PBE0-D3(BJ)//ωB97X-D3(BJ) gives the gas-phase reaction Ru(acac)2(CO) + cyclo[NHSiH2NHSiH2] → RuH(cyclo[NSiH2NHSiH2])(acac)2(CO) (second reactant: a molecular model of a silazane ring of two Si; surface modeled: silicon nitride; acac: acetylacetonate) (remark: not checked against measurements; the pair has a much lower bound form, so the molecule may stay on the site instead; the product's new H bridges the metal and a ligand's carbon; a structure keeps a stray imaginary mode; a species has a lower, rearranged form; the path may end in a higher isomer of the product) a heat of reaction ΔH at 298 K of 80.3 kJ mol⁻¹.
optB88-vdW//rev-vdW-DF2 predicts that CH3O adlayer on the Rh(100) surface (1.16 nm² surface supercell) (remark: a forced packing, past saturation) has a ΔEf per adsorbate at θ = 11.2 nm⁻² (ref. CH4(g), H2O(g), H2(g)) of 1.31 eV.
PBEsol on HSE06 geometries predicts that Hf on Al's site next to N on O's site in α-Al2O3 in R-3c (charge -1, spin 1/2, about C1 symmetry, nucleus: Hf with 1 N at 2.05 Å and 5 O at 2.06 to 2.21 Å, part of the defect and with the most spin) has a Voronoi spin population of the atom of 0.508 electrons.
G0W0@ωB97X-D3(BJ)//ωB97X-D3(BJ) gives gaseous MoCl4(OEt) (name: tetrachloro(ethoxo)molybdenum) (remark: not checked against measurements) an ionisation energy of occupied level 1, counted from the highest, degenerate levels grouped of 9.2 eV, an ionisation energy of occupied level 2, counted from the highest, degenerate levels grouped of 10.5 eV, an ionisation energy of occupied level 3, counted from the highest, degenerate levels grouped of 10.9 eV, an ionisation energy of occupied level 4, counted from the highest, degenerate levels grouped of 11.1 eV, an ionisation energy of occupied level 5, counted from the highest, degenerate levels grouped of 11.3 eV and an ionisation energy of occupied level 6, counted from the highest, degenerate levels grouped of 11.4 eV.
LAK on r2SCAN geometries gives a metal with a share of the trapped electrons at an O vacancy holding one H (charge -1; with two electrons trapped on metals) in In2O3 (amorphous) (remark: such values missed their lab check, which had only other elements; a learned potential made the glass; most sites may ionize in a larger cell; some sites aren't minima in HSE06; some sites include a lasting rearrangement of the glass; most sites are probably less stable than at charge +1) a mean absolute ¹¹⁵In NQCC (C_Q) for 17 sites occupied by In of 229 MHz, a ¹¹⁵In nuclear quadrupole coupling constant C_Q (absolute value, minimum over 17 indium sites) of 90 MHz, a largest absolute ¹¹⁵In quadrupole coupling constant C_Q among 17 sites where the atom is In of 393 MHz, a ¹¹⁵In NQCC (C_Q) magnitude scatter (1σ, N = 17 In sites) of 73 MHz, a ¹¹⁵In C_Q magnitude (mean of the 3 sites with 3 O neighbors) of 328 MHz and a ¹¹⁵In C_Q magnitude (mean of the 8 sites with 4 O neighbors) of 219 MHz.
r2SCAN+rVV10 gives single Sr atom on free-standing monolayer 1H-MoS2 with one S of the top layer substituted by O (in its adsorbed configuration, reached from the upper face) (remark: this method missed its lab check) a height above the mid-plane of the sheet of 3.12 Å.
r2SCAN ΔSCF predicts that a Zn atom (neighbours O at 1.87, 1.91 and 2.03 Å; nearest metal Zn at 3.13 Å; 2.4 Å from the defect) at interstitial H (charge +1; as a hydroxyl; nearest metals Zn at 2.4 Å, In at 2.6 Å, Zn at 2.8 Å, Ga at 3.2 Å and Ga at 3.4 Å) in amorphous phase of In-Ga-Zn-O with 3:2:1 cation stoichiometry (remark: not checked against measurements; a learned potential made the glass; without the cell's charged background, about 0.2 eV higher per unit of positive charge) has a Zn 2p XPS binding energy shift vs. the mean over Zn atoms in the defect-free film of 0.65 eV.
DD-PBE0 on HSE06 geometries gives a H_i-Zr_Hf pair in monoclinic HfO2 (charge 0, spin 1/2, about C1 symmetry, nucleus: H with 1 O at 0.98 Å and 1 Zr at 2.34 Å, part of the defect, 2.34 Å from the atom with the most spin) (remark: this charge is never the stable one) a ¹H isotropic hyperfine coupling constant of 8.16 MHz, a T(¹H) (A∥ = A_iso + 2T) of 3.33 MHz and a Voronoi spin population of the atom of 0.015 electrons.
r2SCAN on r2SCAN+rVV10 geometries predicts that intact adsorbed pyridine on adsorbate-free Pt (111) facet (adsorbed at an areal density of 0.94/nm²) has a work function after adsorption of 4.68 eV.
DFT (r2SCAN) predicts that Al3Nb in #139 (TiAl3-type (D022) structure, pulled in tension along [001] under a constant hydrostatic pressure of 8 GPa, other stresses allowed to relax, with stress and strain zeroed at the pressurized state) has a lateral strain in the [100] direction at 1% elongation of -0.2 %, a lateral strain in the [100] direction at 2.5% elongation of -0.4 %, a lateral strain in the [100] direction at 5% elongation of -0.7 %, a lateral strain in the [100] direction at 7.5% elongation of -0.9 %, a lateral strain in the [100] direction at 10% elongation of -1.1 % and a lateral strain in the [100] direction at 12.5% elongation of -1.3 %.
DFT (r2SCAN) gives Sn on Si's site next to interstitial Cu in alpha-quartz SiO2 in P3221 (in its lowest form at each charge) (remark: not checked against measurements) a lowest eigenvalue of the elastic dipole tensor in charge state +1, with the Fermi level at the VBM (positive for lattice expansion) of 1.5 eV, an intermediate principal double-force moment of the defect (elastic dipole, positive = expansive), charge +1, Fermi level at the top of the valence band of 4.0 eV and a P1 in the +1 charge state for EF = Ev (elastic dipole principal values ordered P1 ≥ P2 ≥ P3, positive for dilatation of the crystal) of 10.1 eV.
r2SCAN-D4//ωB97X-D3(BJ) gives gaseous Zr(tBu)(OMe)3 (name: (tert-butyl)trimethoxozirconium) (remark: not checked against measurements) a first vertical ionization energy of 7.26 eV and an adiabatic IE of 6.53 eV.
DFT (r2SCAN) gives As_i in 3C-GaP (net charge -1 e) a 3rd shortest As–Ga interatomic distance of 2.91 Å, an As–Ga stretching force constant for the 3rd nearest Ga atom of 1.5 eV/Å², an As–P distance to the 2nd nearest P atom of 3.03 Å and a bond-stretching force constant between arsenic and its 2nd closest phosphorus atom of 1.5 eV/Å².
r2SCAN+rVV10 predicts that WZ Al0.86B0.14N(0001) between (0001)-oriented ruthenium plates with no voltage across them (8 cation planes across the film, ordered cation sublattice with zigzag chains of the minority species, film's in-plane lattice imposed on hcp Ru, no domain walls) (remark: the same calculation in HSE06 missed its lab check; an interface reacted) has a φBn at the interface where P points from the electrode into the film of 2.92 eV, an electron Schottky barrier height with polarization pointing toward the interface of 3.56 eV, a Φp (P pointing away from the interface) of 2.26 eV and a hole injection barrier at the electrode to which the polarization points of 1.61 eV.
DFT (r2SCAN) predicts that an O atom (bonded to 3 In and 1 Ga; 3.18 Å from the defect) at an O vacancy with one H 4.3 Å away (charge +1; as H on metal; the missing O was bonded to 1 In and 2 Ga; the metals nearest to the vacant site are Ga at 1.9 Å, In at 2.0 Å, Ga at 2.3 Å, In at 2.9 Å and Ga at 3.5 Å) in non-crystalline In-Ga oxide of metal composition In:Ga = 1:2 (remark: not checked against measurements; a learned potential made the glass; without the cell's charged background, about 0.2 eV higher per unit of positive charge; with the core hole its sign may differ) has an initial-state ΔBE(O 1s) vs. the O mean in the defect-free film of 0.29 eV and an initial-state O 1s core-level shift (CLS) from the same atom's binding energy in the pristine structure of 0.07 eV.
optB88-vdW//rev-vdW-DF2 predicts that SiH3Cl(ads) → SiH3(ads) + Cl(ads) on C54 TiSi2(111) (Si termination, C6H6 precoverage 1.7 nm⁻²) (1.82 nm² surface supercell) (remark: the same calculation in rev-vdW-DF2 missed its lab check on clean surfaces' barriers; a pose with a barely broken bond is lower; an adsorbed state may be short-lived; only an estimate, as no saddle converged) has an activation barrier relative to the adsorbed reactant of 0.21 eV.
HISS predicts that a N_i-Bi_Si pair in diamond cubic Si (overall spin moment 1 μB when the defect charge is +1, 0 μB when it is 0) (remark: this method missed its lab check) has a (+1/0) charge transition level above the VBM of 0.54 eV and a (+1/0) charge transition level below the CBM of 0.89 eV.
hybrid DFT (HSE06) gives Se_O in zircon-type O4SiZr (μi = μi(pure element) for every species) (remark: not checked against measurements) a formation energy (EF = Eg/2) of 6.96 eV, a most stable charge state with the Fermi level at midgap of 0.00 e, a formation energy E_f of the defect with charge +4 for a Fermi level at the top of the valence band of -1.54 eV, a formation energy E_f of the defect with charge +3 for a Fermi level at the top of the valence band of 0.54 eV, a formation energy E_f of the defect with charge +2 for a Fermi level at the top of the valence band of 2.68 eV and a formation energy E_f of the defect with charge 0 for a Fermi level at the top of the valence band of 6.96 eV.
DFT (r2SCAN) gives GaN in #216 (under uniaxial tension along [110], all other stress components relaxed) a strain perpendicular to both the pulling direction and [001] at 15% axial extension of 1.5 %, a strain perpendicular to both the pulling direction and [001] at 17.5% axial extension of 1.8 %, a strain perpendicular to both the pulling direction and [001] at 20% axial extension of 2.0 %, a strain perpendicular to both the pulling direction and [001] at 22.5% axial extension of 2.0 %, a strain perpendicular to both the pulling direction and [001] at 25% axial extension of 2.0 % and a strain perpendicular to both the pulling direction and [001] at 27.5% axial extension of 1.8 %.
TASK predicts that an O vacancy with 2 N in place of 2 O beside it near the interface of amorphous HfO2 on amorphous SiO2 (0.3 angstroms inside the HfO2 (amorphous) from interface 1) (remark: one site in one model; a metastable level in HSE06; involves a charge at which two N have bonded as N2 or its anion; a nearby site is lower; a lower state of another sort isn't counted; includes a wider rearrangement of the stack; its depth differs with its charge; the same calculation in HSE06 missed its lab check) has an ε(+3/+2) − E_VBM, a-HfO2 of 0.70 eV.
RPBE-D3(0) on r2SCAN+rVV10 geometries gives one NO molecule on free-standing graphene with a six-atom hole (one ring) (remark: r2SCAN+rVV10 missed its lab check on the few such cases measured; one such state, which may not be the lowest) a ΔE_diss for dissociative adsorption, negative if exothermic from the free gas of -8.00 eV.
DFT (r2SCAN) gives an In atom (bonded to 5 O and 1 H; to 5 O without the defect; 2.07 Å from the defect) at interstitial H (charge -1; as H on metal; nearest metals Ga at 1.7 Å, In at 2.1 Å, Zn at 3.5 Å, Ga at 3.6 Å and Ga at 3.8 Å) in amorphous phase of In-Ga-Zn-O with 1:2:1 cation stoichiometry (remark: not checked against measurements; a learned potential made the glass; usually not the lowest form at this charge; includes a lasting rearrangement of the glass; without the cell's charged background, about 0.2 eV higher per unit of positive charge; with the core hole its sign may differ) an initial-state ΔBE(In 1s) vs. the In mean in the defect-free film of 0.22 eV and an initial-state In 1s core-level shift (CLS) from the same atom's binding energy in the pristine structure of 0.48 eV.
rev-vdW-DF2 predicts that one Ta atom replacing an Co atom in the topmost plane of the spin-polarized, ferromagnetic Co(0001) surface (remark: this method missed its lab check on pure metals) has an E_sub (Ta from Ta(s), Co to FM Co(s)) of -0.02 eV and an energy of the impurity at this site relative to the same kind of site 4.0 Å deep (negative means more stable here) of -0.03 eV.
HSE06 ΔSCF on r2SCAN+rVV10 geometries predicts that a surface O atom (bonded to 2 Zr, and to Ti of the adsorbate; level with the adsorbate-free surface's top heavy atom; one of 2 alike) beside reacted TiI4 (split into I3Ti (on O and Zr) and I (on Zr)) on pristine monoclinic ZrO2(-111) (adsorbed at an areal density of 0.75/nm²) (remark: its lab check passed, but had no case like this; other products may be lower) has an O 1s binding energy (referenced to the vacuum level of the adsorbate-free surface, calibrated to one measured line) of 535.52 eV and a binding energy offset of the oxygen 1s photoemission peak from the substrate's own peak of 0.34 eV.
DD-PBE0 on HSE06 geometries predicts that a v_O-Si_Y pair in cubic O3Y2 (charge 0, spin 1/2, on the Y site with 6 O at a mean 2.28 Å, about C1 symmetry, nucleus: Si with 2 O at 1.68 to 1.69 Å, part of the defect and with the most spin) (remark: this charge is never the stable one) has a Voronoi spin population of the atom of 0.423 electrons.
ωB97M-V/SMD//B3LYP-D4 gives Ge-O bond breaking by HF2⁻(aq) in GeO2 modeled as a Ge(OH)3-OGe(OH)3 cluster (6 added explicit waters, c(etchant) = 1 mol/L, along the associative path) (remark: this method missed its lab check) an effective activation Gibbs energy at 25 °C (maximum rise above the lowest preceding minimum, reactants included) of 21.9 kJ mol⁻¹, a log10 of the Eyring rate constant per bond (s⁻¹) at 25 °C and 1 M etchant of 9.0 and a log10 of the bimolecular Eyring rate constant per bond (L mol⁻¹ s⁻¹, 25 °C, dilute limit) of 9.0.
r2SCAN+rVV10 gives the band of the antisymmetric deformation of CH3 bonded to Si (4 modes per cell) at the reacting site before the step O-H* + O-SiMe2(NMe2)* → (O)2SiMe2* + HNMe2 (earlier: SiMe2(NMe2)2 binds at O-H and loses NMe2 as HNMe2) on a-InGaZnO4 surface at a coverage of 6.9 OH/nm² (1.2 nm² supercell) (remark: such values missed their lab check in r2SCAN+rVV10; one small patch, and a learned potential made the glass) a harmonic vibrational frequency of the band's lowest mode of 1428 cm^-1 and a ν̃_harm of the band's highest-wavenumber component of 1456 cm^-1.
DFT (r2SCAN) gives an O atom (bonded to 1 Ga and 2 Zn; 3.35 Å from the defect) at interstitial H (charge +1; as a hydroxyl; nearest metals Ga at 2.4 Å, Zn at 2.5 Å, Ga at 2.6 Å, Ga at 3.0 Å and Ga at 3.1 Å) in non-crystalline Ga-Zn oxide of metal composition Ga:Zn = 2:1 (remark: not checked against measurements; a learned potential made the glass; without the cell's charged background, about 0.2 eV higher per unit of positive charge; with the core hole its sign may differ) an initial-state ΔBE(O 1s) vs. the O mean in the defect-free film of -0.52 eV and an initial-state O 1s core-level shift (CLS) from the same atom's binding energy in the pristine structure of 0.22 eV.
DD-PBE0 on HSE06 geometries predicts that C on O's site next to Y on Zr's site in HfZrO4 in Pc (polar orthorhombic phase, Hf and Zr in alternate (001) planes, charge 0, spin 1/2, on the O site with 2 Hf and 1 Zr at a mean 2.11 Å, about C1 symmetry, nucleus: Zr with 7 O at 2.00 to 2.27 Å and 1 C at 2.73 Å, 2.73 Å from the atom with the most spin) (remark: this charge is never the stable one) has an e²qQ/h (⁹¹Zr) of 28.9 MHz and a Voronoi spin population of the atom of 0.013 electrons.
hybrid DFT (HSE06) predicts that Nb_Ga in β-Ga2O3 in #12 (octahedrally coordinated Ga site, +1 charge state, 1 unpaired electron) has a Nb–O distance (5th to 6th nearest O atoms) of 2.14 Å and a Nb–O stretching force constant for the 5th to 6th nearest O atoms of 4.3 eV/Å².
PBEsol on rescaled r2SCAN geometries predicts that Ar at a vacancy trap on the Al sublattice of Al2Au in #225 (Ar adjacent to 4 Au and 6 Al) (remark: not checked against measurements) has a binding energy Eb between the vacancy and the Ar interstitial (zero-point vibrations omitted, positive if binding is favourable) of 2.46 eV and a zero-point-corrected vacancy binding energy E_bind of interstitial Ar (ZPE from r2SCAN, positive when binding is favorable) of 2.47 eV.
DFT (r2SCAN) gives Ni on the Al site at the CSL interface between Al-terminated θ-CuAl2(001) and O-terminated α-quartz SiO2(0001) (solute replacing Al, d = 1.8 Å from the interface plane, solute density 1/1.08 nm⁻², coincidence cell 3:5, twist 15°, ε(SiO2) = 3.5%, -0.4%) (remark: not checked against measurements; an idealized interface, with no sites tried inside the SiO2; the partner has distorted; may depend strongly on the coverage; the solute relaxes over 1 Å off that site) a ΔE_seg from a substitutional site in bulk CuAl2 (negative = attractive) of -0.83 eV.